Calculated properties

NaLi2P in #225 / vdW-DF-cx / elastic stiffness coefficient c44: 31.83 GPa / ν_VRH: 0.197 / polycrystalline P-wave velocity: 6.487 km/s / S-wave velocity of the polycrystalline material: 3.983 km/s / θ_D^el: 522.9 K
ordered NaIn0.5Ga0.5Se2 in #121 / DFT-LDA / elastic stiffness coefficient c44: 0.11 GPa
TiNi4 in #87 / EAM (force field) / elastic stiffness coefficient c44: 94.56 GPa / ν_VRH: 0.323 / polycrystalline P-wave velocity: 5.461 km/s / S-wave velocity of the polycrystalline material: 2.792 km/s / θ_D^el: 407.9 K
ZrNbMoP3 in #146 / GGA-PBEsol / elastic stiffness coefficient c44: 182.2 GPa / ν_VRH: 0.241 / polycrystalline P-wave velocity: 7.267 km/s / S-wave velocity of the polycrystalline material: 4.246 km/s / θ_D^el: 558.4 K